Simulation summary

Crystal & Symmetry & Case & Theory & Remark & Result \\
\hline
NaPS$_{2}$ & C2/c & - & DFT (PBEsol) & doubtful & frequency of the lowest Γ-point optical mode (negative values denote imaginary frequencies) -37.46 1/cm \\
CaGa$_{2}$SiN$_{4}$ & I$\bar{4}$2m & - & PET-MAD-S 1.6 (machine-learned potential) & - & elastic tensor component C$_{44}$ 135.1 GPa; ν$_{H}$ 0.289; isotropic aggregate V$_{P}$ 7.541 km s⁻¹; speed of sound (shear waves, polycrystal) 4.109 km s⁻¹; Θ$_{D}$ (elastic) 600.4 K \\
ordered MgS$_{0.25}$Se$_{0.75}$ & Pm$\bar{3}$m & uniaxial strain ε = -1.6% along [110] & DFT (PBEsol) & doubtful: the k-mesh, or the interpolation on it, may be too coarse & κ$_{l}$,avg (300 K) 7.588 W m-1 K-1; isotopically pure lattice thermal conductivity κ$_{pure}$ at room temperature, averaged over x, y and z 7.733 W m-1 K-1 \\
V$_{2}$AlZn$_{2}$ & P1 & - & DFT (PBEsol) & - & mass per unit volume 6.266 g/cm3; average nearest-neighbour interatomic distance 2.518 Å; average distance from Al to its 12 nearest neighbors 2.739 Å; average distance from Zn to its 12 nearest neighbors 2.730 Å \\